With HSE06 on r2SCAN geometries, we obtain for a Ga atom (bonded to 4 O; to 5 O without the defect; 2.80 Å from the defect) at an O vacancy holding two H (charge +2; as one H on metal and a hydroxyl; the missing O was bonded to 1 Ga and 2 Zn; nearest metals Ga at 2.1 Å, Zn at 2.2 Å, Zn at 2.5 Å, Zn at 3.3 Å and Ga at 3.9 Å) in reduced-density amorphous InGaZnO4 (ρ = 5.53 g cm⁻³) (remark: such values missed their lab check; a learned potential made the glass) a ⁷¹Ga NMR quadrupolar coupling parameter C_Q of 20.0 MHz.